## Re2C in P63/mmc
DFT (r2SCAN) results
density of states within about 0.4 eV of the Fermi energy: 0.241 states/eV per atom

## IrCo2Pt3 in P-3m1, Pd substituting for Pt (next to 3 Co, 3 Ir and 6 Pt), 16.7% Pd
DFT-PBE results
density of states within about 0.4 eV of the Fermi energy: 1.217 states/eV per atom
spin polarization around the Fermi energy: -35.54 %
net spin magnetisation per cell: 8.556 Bohr magnetons
max. atomic spin moment ms: 1.922 Bohr magnetons

## Ru2BiTiO6 in R3
WC results
remark: doubtful
density of states within about 0.4 eV of the Fermi energy: 0.417 states/eV per atom
spin polarization around the Fermi energy: -38.90 %

## B2 ZnAu, neutral zinc-site vacancy (VZn), periodic cell with 32 atoms
DFT-PBEsol results
density of states within about 0.4 eV of the Fermi energy: 0.247 states/eV per atom

## WV2RuO10 in Pmn2_1
DFT (r2SCAN) results
density of states within about 0.4 eV of the Fermi energy: 0.225 states/eV per atom

## VNbTi2N4 in Pmmm, nitrogen-site hydrogen (H_{N}) (next to 2 Nb and 4 Ti), H doping level: 6.25%
DFT (r2SCAN) results
density of states within about 0.4 eV of the Fermi energy: 0.548 states/eV per atom

## ZrHfN2 in P-6m2, -1.2% biaxial strain in the (0001) plane
DFT (r2SCAN) results
density of states within about 0.4 eV of the Fermi energy: 0.245 states/eV per atom

## Td-tungsten ditelluride, tellurium-site antimony (SbTe) (site 4 of 4), Sb doping level: 6.25%
DFT-PBE results
density of states within about 0.4 eV of the Fermi energy: 0.287 states/eV per atom

## TiHfS2Se2 in P2/m, selenium-site arsenic (AsSe), As doping level: 25%
DFT (LDA) results
density of states within about 0.4 eV of the Fermi energy: 0.311 states/eV per atom

## NiSi2 in Fm-3m
DFT-PBEsol results
density of states within about 0.4 eV of the Fermi energy: 0.295 states/eV per atom

## Pt5S2Se8 in P-3m1, neutral selenium-on-sulfur antisite defect (SeS), periodic cell with 45 atoms
PBE+D3(BJ) results
density of states within about 0.4 eV of the Fermi energy: 0.253 states/eV per atom

## PbSi3 in R3m, silicon-site arsenic (AsSi) (next to 3 Pb and 1 Si), As doping level: 8.33%
DFT-PBE results
density of states within about 0.4 eV of the Fermi energy: 0.233 states/eV per atom

## W3MoSi8 in Cmmm, neutral Mo-on-W antisite (site 1 of 2), 36-atom cell
DFT (r2SCAN) results
density of states within about 0.4 eV of the Fermi energy: 0.096 states/eV per atom

## molybdenum mononitride in P6_3/mmc, neutral molybdenum-site vacancy (VMo) (site 1 of 2), 32-atom simulation cell, -0.8% equibiaxial strain parallel to (0001)
DFT-PBEsol results
density of states within about 0.4 eV of the Fermi energy: 0.374 states/eV per atom

## In2NSb in P-4m2, S substituting for N, 1 in 8
DFT-PBEsol results
density of states within about 0.4 eV of the Fermi energy: 0.371 states/eV per atom

## CdZn3Te4 in Pm-3m
DFT (r2SCAN) results
density of states within about 0.4 eV of the Fermi energy: 0.353 states/eV per atom

## Si2CGe in P3m1, neutral silicon-site vacancy (VSi) (site 5 of 6), periodic cell with 36 atoms
DFT (LDA) results
density of states within about 0.4 eV of the Fermi energy: 0.254 states/eV per atom

## CrTiB4 in P6/mmm, boron-site carbon (CB), C doping level: 6.25%
DFT-PBEsol results
density of states within about 0.4 eV of the Fermi energy: 0.495 states/eV per atom
spin polarization around the Fermi energy: 34.66 %
net spin magnetisation per cell: 5.039 Bohr magnetons
max. atomic spin moment ms: 1.259 Bohr magnetons

## Al6NiPt3 in P3m1, platinum-site copper (CuPt) (site 2 of 3), sublattice concentration 1/9
r2SCAN+SOC results
density of states within about 0.4 eV of the Fermi energy: 0.194 states/eV per atom

## filled skutterudite Fe4LaP12
DFT (LDA) results
density of states within about 0.4 eV of the Fermi energy: 0.299 states/eV per atom

## GeSi5C5Sn in P3m1, Ga substituting for Si (site 1 of 5), 1 in 15
DFT (LDA) results
density of states within about 0.4 eV of the Fermi energy: 0.102 states/eV per atom

## Zr3C2N in P6_322
r2SCAN+SOC results
density of states within about 0.4 eV of the Fermi energy: 0.282 states/eV per atom

## L11 CuNi in R-3m, nickel-site lithium (LiNi), Li doping level: 25%
PW91 results
remark: doubtful
density of states within about 0.4 eV of the Fermi energy: 0.723 states/eV per atom

## AlInNSb in P3m1
vdW-DF-C09 results
density of states within about 0.4 eV of the Fermi energy: 0.228 states/eV per atom